{"compound": "Y3InN4", "space_group": "Pm-3m, #221", "method": "r2SCAN", "isotropic shear modulus μ (Hill approximation) [GPa]": 117.3, "aggregate Young's modulus Y (VRH) [GPa]": 285.3, "stiffness matrix element C11 [GPa]": 314.3, "stiffness matrix element C12 [GPa]": 93.89, "stiffness matrix element C44 [GPa]": 122.3}
{"compound": "Cu2PH", "space_group": "P-6m2", "system": "at 6 GPa", "method": "r2SCAN", "average DOS within approximately ±0.2 eV of the Fermi level [states/eV per atom]": 0.334, "Fermi velocity averaged over the Fermi surface [10⁵ m/s]": 6.842}
{"compound": "GaAsP2S6", "space_group": "R3, #146", "system": "at the lattice parameters of GaAsP2Se6", "method": "rVV10", "frequency of the lowest Γ-point optical mode (negative values denote imaginary frequencies) [cm-1]": -52.52}
{"compound": "NbCoSn", "space_group": "F-43m, #216", "system": "(001) biaxial strain, ε = +0.75%", "method": "PBE", "strain energy [meV/atom]": 1.924, "mean in-plane normal stress in the tension-positive convention [GPa]": 2.383}